r²SCAN predicts that the (110) surface of NbMo2 in I4/mmm (6.7 Å film) has a specific surface energy of 2.97 J/m².
vdW-DF2 gives the (1 0 0) surface plane of Ti$_8$Zn intermetallic in I4/mmm (8.6-Å-thick slab) (remark: doubtful: it includes the strain energy of another functional's geometry) a specific surface energy of 1.77 J/m².